DFT results

Crystal, Space group, Method, Remark, Electronic DOS in a window of about ±0.4 eV centered on the Fermi energy [states/eV per atom]
WCr₃, "Fm3̄m, cubic", DFT-HSE06, doubtful, 0.395